Computed values

Task: estimate the rev-vdW-DF2 result for tetragonal Nb$_{4}$O$_{5}$ (niobium oxide) (P4$_{2}$/nmc, tetragonal).
Answer: mean density of states in a window of roughly ±0.4 eV centred on E$_{F}$ 0.318 states/eV per atom

Q: What does HSE06 give for TaRhNiCu (I-4m2)?
A: The mean density of states in a window of roughly ±0.2 eV centred on E$_{F}$ is 0.370 states/eV per atom and the mean magnitude of the group velocity on the Fermi surface is 5.895 10⁵ m/s.

Q: What does PBEsol give for a manganese substitutional on vanadium (Mn$_{\mathrm{V}}$) (site 1 of 4) in rhombohedral HfNbV$_{2}$C$_{4}$ (hafnium niobium vanadium carbide) (R3m, rhombohedral) (25% Mn doping) (remark: doubtful)?
A: The net μ$_{spin}$ per cell is 1.846 μ_B.

Task: estimate the HSE06 result for tetragonal RuCs$_{2}$F$_{2}$I$_{4}$ (I4/mmm, tetragonal).
Answer: largest atomic spin magnetic moment 1.743 μ_B